Simulation summary

Sr3O2Te (P-3m1); WC; formation energy per atom -2.22 eV per atom
HfGeO4 (R-3m); r2SCAN; formation energy per atom -2.43 eV per atom
SnGe₇Te₈ (Cm, monoclinic); LDA (remark: doubtful: it includes the strain energy of another functional's geometry); formation energy per atom -0.03 eV per atom
Hf₄NbN₅ (Immm, orthorhombic); PBE (remark: doubtful: it includes the strain energy of another functional's geometry); formation energy per atom -1.67 eV per atom
indium(III) oxide (R3m, rhombohedral); SevenNet-l3i5+D3(BJ) (machine-learned potential); formation energy per atom -1.57 eV per atom [experiment: In2O3 (Ia-3): formation enthalpy -930.9 kJ/mol (298 K)]
ZrSSe, isolated sheet; PBE; formation energy per atom -1.46 eV per atom
EuCo₂As₂ (I4/mmm, tetragonal); PBE; formation energy per atom -0.68 eV per atom
Ge₃P₄ (I4̄3d, cubic); PBEsol (remark: doubtful); formation energy per atom 0.18 eV per atom